DFT results

Within r2SCAN, tetragonal Ni3Sc4Zn [P4/mmm] is found to have a compression modulus of 107 GPa.

CoPt4Zn [P4/mmm] was studied in r2SCAN, where its compression modulus equals 233 GPa.

Within r2SCAN+U, Cs7Fe2O8 [P21/c] is found to have a compression modulus of 26 GPa.

orthorhombic GaTaV [Imma] was studied in r2SCAN, where its compression modulus equals 178 GPa.

cubic InLi2Pt [F-43m] was studied in r2SCAN, where its compression modulus equals 81 GPa.

La2Ni9Ga [Cmmm] was studied in r2SCAN, where its compression modulus equals 143 GPa.

Within r2SCAN, orthorhombic CuO6Ta2 is found to have a compression modulus of 195 GPa.

tetragonal Ag2HgO2 [P4_32_12] was studied in r2SCAN, where its compression modulus equals 54 GPa.